Calculated properties

## La₂CdAs₄ in P4̄m2, no. 115
PBEsol results
volume: 24 Å³ per atom

## In2GaAs2Sb in I-4m2, (100) surface, 8.6 Å film
HSE06 results
computed smallest direct gap: 1.116 eV